Computed values

crystal	symmetry	theory	remark	result
W5GeSi4	P4/mmm	DFT (LDA)	doubtful: it includes the strain energy of another functional's geometry	formation energy per atom 0.11 eV/atom
cubic YPdAs	F-43m	DFT (r2SCAN)	doubtful	me* 0.08 m_0